Q: What does r²SCAN give for the (1 0 1) facet of Sn16Be15MgP32 [P-4]?
A: The E_surf is 1.01 J m-2.

Task: estimate the r²SCAN result for the (0 1 0) facet of InZnAsTe [Pmn21].
Answer: E_surf 0.29 J m-2

Q: What does r²SCAN give for the (0 1 1) facet of IrNiZr [Imma] (spin polarization neglected)?
A: The E_surf is 2.23 J m-2.

Task: estimate the r²SCAN result for the (1 1 2) facet of Ta2Si [Fddd].
Answer: E_surf 2.86 J m-2

Task: estimate the r²SCAN result for the (0 0 1) facet of Mg4Cu8Ge4PTe15 [Cm].
Answer: E_surf 0.38 J m-2

Task: estimate the r²SCAN result for the (11-21) facet of CoZr6Sb2 [P-62m] (spin polarization neglected).
Answer: E_surf 1.61 J m-2

Q: What does r²SCAN give for the (1 0 5) facet of ThCr2Si2-type Ni2BaAs2 (spin polarization neglected)?
A: The E_surf is 0.68 J m-2.

Q: What does r²SCAN give for the (10-10) facet of Ca7GeTa12O38 [R3]?
A: The E_surf is 0.94 J m-2.

Task: estimate the r²SCAN result for the (0 1 0) facet of Ta3Dy2Ge4 [Pnma].
Answer: E_surf 1.55 J m-2

Task: estimate the r²SCAN result for the (001) surface of Mg2PdCd2 [I4/mmm].
Answer: E_surf 0.73 J m-2

Task: estimate the r²SCAN result for the (100) surface of CuCdAlTe3 [Cm] (remark: may be polar).
Answer: E_surf 0.37 J m-2

Q: What does RPBE give for the (1 1 -3) facet of Ni5B2 [C2/c] (spin polarization neglected)?
A: The E_surf is 2.17 J m-2.

Task: estimate the r²SCAN result for the (0001) facet of InLaCa [P63/mmc].
Answer: E_surf 0.85 J m-2

Task: estimate the r²SCAN result for the (1 0 0) facet of rock-salt PbTe [Fm-3m].
Answer: E_surf 0.23 J m-2

Task: estimate the r²SCAN result for the (105) surface of Tc2Al [I4/mmm].
Answer: E_surf 2.97 J m-2

Task: estimate the r²SCAN result for the (1 0 0) facet of AlIn7Si8O28 [C2].
Answer: E_surf 1.05 J m-2

Task: estimate the r2SCAN+D4 result for the (20-25) facet of HfLi2I6 [R-3].
Answer: E_surf 0.15 J m-2

Q: What does r²SCAN give for the (10-14) facet of GaSrGe [P63/mmc]?
A: The E_surf is 0.59 J m-2.

Task: estimate the r²SCAN result for the (0 0 1) facet of AlPd4Sb [Pnma].
Answer: E_surf 1.10 J m-2

Task: estimate the r²SCAN result for the (0 0 1) facet of La4Ge5Si2 [P2/m].
Answer: E_surf 0.69 J m-2

Task: estimate the r²SCAN result for the (1 0 0) facet of V2ZnO6 [C2/m].
Answer: E_surf 0.68 J m-2

Q: What does r²SCAN give for the (1 5 -2) facet of WSn3O6 [C2/c]?
A: The E_surf is 0.09 J m-2.

Q: What does r²SCAN give for the (1 1 2) facet of CuMnZr4 [I422]?
A: The E_surf is 1.74 J m-2.

Q: What does r²SCAN give for the (1 1 1) facet of Ga3Ir4Mn [Pmmm]?
A: The E_surf is 1.92 J m-2.